DFT results

[DFT-r2SCAN] tetragonal ErCo₂B₂ (I4/mmm), (103) surface plane, NM calculation: work function = 3.97 eV
[DFT-r2SCAN] cubic MgTi₃N (Pm-3m), (111) surface plane: work function = 4.47 eV